Compound & Case & Method & Remark & C 1s binding energy (referenced to the vacuum level of the adsorbate-free surface, calibrated to one measured line) [eV] \\
\hline
fluorinated monoclinic HfO$_2$($\bar{1}$11) with a surface F density of 18.3 × 10¹⁴ cm⁻² & C atom (bonded to 3 H and C; C-C 1.52 Å) of intact adsorbed AlEt3, adsorption density 0.76 nm⁻² & PBEsol ΔSCF on r²SCAN+rVV10 geometries & its lab check passed, but had no case like this; the surface is metastable, as it has a lower form; partly dissociated, with a bond stretched by over 18%; a bond of the surface opens & 290.60 \\